Computed values

Compound; Case; Theory; Enthalpy relative to the I-43d structure [meV/atom]
spinel Si₃N₄; P = 4 GPa; PET-MAD-S 1.6 (machine-learned potential); 35.31